DFT results

| Compound | Space group | Case | Theory | Remark | Result |
|---|---|---|---|---|---|
| sodium cadmium indium sulfide (NaCd2InS4) | I-42m | - | GGA-PBEsol | - | second-order elastic constant C33 52.37 GPa; second-order elastic constant C44 20.20 GPa; polycrystalline Poisson's ratio ν (Hill average) 0.375; aggregate compressional wave velocity VP 4.058 km s⁻¹; polycrystalline transverse sound velocity 1.814 km s⁻¹; θD from the mean sound velocity 207.0 K |
| TaPt2 | Immm | at 3 GPa | HSEsol | - | wavenumber of the lowest-lying optical phonon at the Brillouin zone centre (negative if imaginary) 116.6 cm⁻¹ |
| potassium rhodium oxide (KRhO2) | R3m | - | TASK | - | calculated direct band gap 2.191 eV |
| SnGe | Pmma | at 6 GPa | LAK | - | density of states within about 0.2 eV of the Fermi energy 0.025 states/eV per atom |
| PbCdSnS3 | P3m1 | - | GGA-PBEsol | - | wavenumber of the lowest-lying optical phonon at the Brillouin zone centre (negative if imaginary) 55.10 cm⁻¹ |
| AgBC4N4 | P-43m | - | GGA-PBEsol | without LO-TO splitting | highest phonon wavenumber at q = 0 (without LO–TO splitting) 2269 cm⁻¹ |
| BeLi2Cl4 | I-42m | - | PET-OMAD-S (machine-learned potential) | - | second-order elastic constant C44 9.78 GPa; polycrystalline Poisson's ratio ν (Hill average) 0.344; aggregate compressional wave velocity VP 3.720 km s⁻¹; polycrystalline transverse sound velocity 1.814 km s⁻¹; θD from the mean sound velocity 218.3 K |
| K3RbI4 | Cmmm | - | r²SCAN | - | wavenumber of the lowest-lying optical phonon at the Brillouin zone centre (negative if imaginary) 28.89 cm⁻¹; orientationally averaged electronic relative permittivity εr,∞ 2.705; directionally averaged long-wavelength refractive index 1.645 |